Computed values

Task: estimate the the Boltzmann equation for a metal (on r²SCAN's electron-phonon coupling, with PBEsol's spin-orbit correction) result for AlRe (space group P4/nmm).
Answer: conduction-electron mean free path at room temperature calculated with r2SCAN plus any correction for spin-orbit interaction 12.3 nm, r2SCAN electron-phonon resistivity at room temperature, SOC-corrected where applicable 42.16 μΩ-cm, electrical resistivity of a square nanowire 8 nm wide at room temperature (r2SCAN, with any SOC correction) 90.4 μΩ-cm, electron Drude lifetime τ_D at room temperature from r2SCAN, with spin–orbit correction if any 30.7 fs, ρ_max/ρ_min over directions (r2SCAN, SOC-corrected where applicable) 1.11 and electrical resistivity due to phonon scattering at room temperature in the direction of highest conductivity (r²SCAN plus any spin-orbit coupling correction) 40.82 μΩ-cm

Q: What does DD-r²SCANH with spin-orbit coupling give for zinc oxide?
A: The bandgap difference (lowest direct − fundamental, DD-r2SCANH) is 0.00 eV.

Task: estimate the r²SCAN+rVV10 result for BiCoHf (space group Pmma).
Answer: D_calc 11.29 g/cm³, cohesive energy per atom 4.98 eV/atom and N(E_F) 0.48 per eV per atom

Task: estimate the r²SCAN+rVV10 result for AlZnSbTe (space group R3m).
Answer: D_calc 4.89 g/cm³, cohesive energy per atom 2.93 eV/atom and N(E_F) 0.024 per eV per atom

Q: What does a model fitted to full electron-phonon transport (PBEsol, on bands fitted to HSE06's, with spin-orbit coupling) give for Cd₃Se₂S (space group Cc)?
A: The p-type PF_max (averaged over directions, model fitted to full electron-phonon matrix elements) is 9.8 μW/(cm K²).

Task: estimate the HSE06 result for K2Te3O7 (space group P-1).
Answer: calculated VBM–CBM gap 4.16 eV

Task: estimate the r²SCAN result for AlSm₂Ge₆ (space group C2/m).
Answer: plasma energy ħω_p (r2SCAN) 3.09 eV, ρ(300 K) for 8 nm × 8 nm wire from r2SCAN 62.8 μΩ-cm, phonon contribution to the resistivity at 77 K (Ziman formula, r2SCAN meta-GGA) 7.21 μΩ-cm, τ_Drude (300 K, r2SCAN) 12.2 fs, temperature coefficient of the phonon-limited resistivity at room temperature in r2SCAN 0.358 % per K and ρ_max/ρ_min over crystal directions 3.26

Task: estimate the GGA-PBEsol result for ZnZr₂ (space group I4/mmm).
Answer: incompressibility 106 GPa

Task: estimate the GGA-PBEsol result for Ir₃ThB₂ (space group P6/mmm).
Answer: D_calc 16.79 g/cm³, signed distance to the hull of all other phases (positive above) -15 meV atom⁻¹ and N(E_F) 0.38 per eV per atom

Q: What does r²SCAN give for a (310)-oriented surface of Bi₄Au₃Sm₃ (space group I4̄3d)?
A: The surface formation energy is 0.82 J/m².

Q: What does r²SCAN+rVV10 give for a (111)-oriented surface of TlNaS₃ (space group Cm)?
A: The surface formation energy is 0.33 J/m².

Q: What does r²SCAN give for Ti3C2As (space group P63/mmc)?
A: The shear elastic modulus is 99 GPa and the Young modulus is 256 GPa.